Computed values

monoclinic InSe, 1.5 GPa
functional: PBE+D3(BJ)
lowest optical phonon at the zone centre (negative if imaginary): 40.64 cm⁻¹

L12 PtCu₃
functional: PET-OMAD-S (machine-learned potential)
lowest optical phonon at the zone centre (negative if imaginary): 134.4 cm⁻¹

monoclinic Li₂GaAlO₄ in C2/m
functional: SevenNet-l3i5 (machine-learned potential)
lowest optical phonon at the zone centre (negative if imaginary): 210.9 cm⁻¹

hexagonal ordered Sn₀.₅Ge₀.₅ in P6₃mc, (112̄0)-plane biaxial strain: +1.2%
functional: DFT (LDA)
lowest optical phonon at the zone centre (negative if imaginary): 36.71 cm⁻¹

hexagonal diamond Sn in P6₃/mmc
functional: DFT-PBE
lowest optical phonon at the zone centre (negative if imaginary): 27.83 cm⁻¹

orthorhombic HfSi in Cmmm, in the TiSi lattice
functional: DFT-PBEsol
lowest optical phonon at the zone centre (negative if imaginary): 176.6 cm⁻¹

orthorhombic Cs₂S₃ in Cmc2₁
functional: DFT-PBEsol
lowest optical phonon at the zone centre (negative if imaginary): 30.87 cm⁻¹
mean electronic relative permittivity: 4.086
long-wavelength refractive index (mean over directions): 2.021

HgTe in P6422
functional: DFT-PBE
lowest optical phonon at the zone centre (negative if imaginary): -26.95 cm⁻¹

orthorhombic CuBiSCl₂ in Cmcm
functional: DFT-PBE
lowest optical phonon at the zone centre (negative if imaginary): -30.36 cm⁻¹

monoclinic Pb₂Si₃ in C2/m
functional: PET-OMat-S (machine-learned potential)
lowest optical phonon at the zone centre (negative if imaginary): 33.46 cm⁻¹

tetragonal InGa₂P₃ in I4̄m2, -1.2% strain applied along the [100] axis
functional: DFT-r2SCAN
lowest optical phonon at the zone centre (negative if imaginary): 76.65 cm⁻¹
mean electronic relative permittivity: 9.496
long-wavelength refractive index (mean over directions): 3.082

CdHg2Zn2Te5 in Imm2
functional: Stillinger-Weber (force field)
lowest optical phonon at the zone centre (negative if imaginary): 33.39 cm⁻¹